{"formula": "MgPdZnGe", "sg": "F-43m", "xc": "a learned potential, which relaxed it where DFT didn't", "MLIP equilibrium volume V0 [Å³ per atom]": 15.61, "formation energy (MLIP relaxation, no DFT) [eV/atom]": -0.254, "E_hull (ML potential only, no DFT relaxation) [meV atom⁻¹]": 201}
{"formula": "Y5As2O10(N3)", "sg": "C2/m, no. 12", "xc": "r²SCAN, of the electrons alone, at long wavelengths", "optical birefringence": 0.131, "optical refractive index": 2.000}